Calculated properties

When HfZr2S6 [C2/m] is calculated with r2SCAN+D3(BJ), the lattice constant a is 13.31 Å, the lattice constant b is 3.658 Å, the lattice constant c is 8.627 Å, the density is 4.515 g/cm³, the mean distance to the nearest neighbour is 2.549 Å and the β of the conventional cell is 104.4 °.